monoclinic La23PdO24(O2)12 [Pm, #6], (010) face; r2SCAN (remark: perhaps lowered by a distortion); specific surface energy: 0.94 J m⁻²
tetragonal Ta2W3Au2 [I4/mmm, #139]; PBEsol; magnetic moment per atom: 0.00 μB per atom